Simulation summary

4H-SiC, silicon-on-carbon antisite defect next to phosphorus incorporated on the carbon sublattice, 4H host, defect with charge +1 and Cs point-group symmetry by DFT (r2SCAN) → average distance between the defect Si atom and 4 neighboring Si atoms 2.144 Å, net spin magnetic moment 0 μB